Simulation summary

YRh2Ge2 (I4/mmm); DFT (PBEsol); heat of formation -0.94 eV/atom
ScInS3 (I41/amd, tetragonal); r2SCAN+rVV10; heat of formation -1.46 eV/atom
Nb2BS MAX phase; r2SCAN+D4; density ρ 6.74 g/cm³; ΔE vs. competing phases -22 meV atom⁻¹; density of states at the Fermi energy 0.32 per eV per atom
Pd5InAs (P4/mmm, tetragonal); DFT (PBEsol); bulk modulus K 173 GPa
NaTl (P63/mmc, hexagonal), (10-13) slab; r2SCAN+rVV10; work function 3.04 eV
MgPd2In3 (Fd-3m, cubic); DFT (r2SCAN); density ρ 8.35 g/cm³; ΔE vs. competing phases 76 meV atom⁻¹; cohesive energy E_c 3.30 eV/atom; density of states at the Fermi energy 0.26 per eV per atom
Th3Pd12Hg (Im-3m, cubic); DFT (r2SCAN); heat of formation -0.81 eV/atom
NaGeSbO5 (C2/c, monoclinic), (10-1) slab; r2SCAN+rVV10; surface formation energy 1.50 J/m²
Zn12HfGe5O24 (P1, triclinic); r2SCANh; calculated smallest direct band-gap energy E_g,dir 3.73 eV; calculated band gap including spin-orbit coupling 3.73 eV; density ρ 5.05 g/cm³; ΔE vs. competing phases 39 meV atom⁻¹
kesterite Cu2ZnSnS4; hybrid DFT (HSE06); calculated energy gap 1.34 eV
K3V3O8 (P-3m1, trigonal); r2SCAN+U+rVV10; bulk modulus K 64 GPa
YbBr2 (Pbca, orthorhombic); DFT (r2SCAN); net spin moment 0.00 μB/atom
GaGeTe (R-3m, rhombohedral); vdW-DF-cx; V/N 27.6 Å^3/atom
Y2Pd4Zn3 (Cmce, orthorhombic), (001) slab; DFT (r2SCAN); work function 3.70 eV
YCoGe (Pnma, orthorhombic), (101) slab; DFT (r2SCAN) (remark: on (101), with the saddle 0.64 eV below the gas); dissociative adsorption barrier of gas-phase H2O (r2SCAN) 0.00 eV
Ti47AgIn16 (Cm); DFT (r2SCAN); density ρ 5.95 g/cm³; ΔE vs. competing phases 12 meV atom⁻¹; cohesive energy E_c 4.27 eV/atom; density of states at the Fermi energy 0.70 per eV per atom
InAlSe3 (P61, hexagonal); hybrid DFT (HSE06); calculated smallest direct band-gap energy E_g,dir 2.70 eV; calculated band gap including spin-orbit coupling 2.54 eV
NdPtAl3 (I4mm, tetragonal), (100) slab; DFT (r2SCAN); work function 4.13 eV
AlSn15O32 (Fmmm, orthorhombic); DFT (PBEsol); shear elastic modulus 89 GPa; Young modulus 231 GPa
Sr4Cu2O7 (Cmmm, orthorhombic); DFT (r2SCAN); shear elastic modulus 32 GPa; Young modulus 82 GPa
La16Bi16O47Se (P1, triclinic); B3LYP; V/N 20.7 Å^3/atom
Rb2Pb2Te3 (C2/c); hybrid DFT (HSE06); calculated energy gap 1.08 eV
Mg3Te2Se (Cc, monoclinic), Al_{i} center; the study of a defect (r2SCAN+rVV10, against HSE06's band edges); E_form (mid-gap Fermi level, growth conditions favoring the defect) 2.30 eV; energy to form the interstitial from its elemental reservoir at a mid-gap Fermi level 2.30 eV
Ge3Te2Se (P-3m1, trigonal); r2SCAN+rVV10; density ρ 6.18 g/cm³; ΔE vs. competing phases 65 meV atom⁻¹; cohesive energy E_c 3.36 eV/atom
Mg3Ga2Se6 (P1, triclinic); hybrid DFT (HSE06); calculated energy gap 2.66 eV
Lu7ScTa8O32 (C2, monoclinic); r2SCANh; heat of formation -3.54 eV/atom
Hf3CN2 (Immm, orthorhombic); DFT (r2SCAN); DFT-r2SCAN adsorption energy of atomic fluorine -2.473 eV
Rh3SnB (P4/mbm, tetragonal); r2SCAN, quasi-harmonic to first order; r²SCAN orientation-averaged coefficient of linear thermal expansion at 300 K 9.4 ppm/°C; average linear thermal expansion coefficient from 300 to 1000 K calculated with r2SCAN 10.2 ppm/°C; r2SCAN-calculated mean Grüneisen constant at 300 K 2.26; constant-volume thermal pressure coefficient at 300 K from the r2SCAN functional 5.95 MPa/K
Li3Rh2Bi2 (R-3m, rhombohedral); DFT (r2SCAN); V/N 17.6 Å^3/atom
AgMg2InS4 (Pmn21); hybrid DFT (HSE06); calculated smallest direct band-gap energy E_g,dir 2.88 eV
Ca12Ga14O33 (I-4, tetragonal); hybrid DFT (HSE06); calculated smallest direct band-gap energy E_g,dir 2.78 eV; calculated band gap including spin-orbit coupling 2.77 eV
MgRh2Sb (Fm-3m, cubic), (110) slab; DFT (r2SCAN); work function 4.24 eV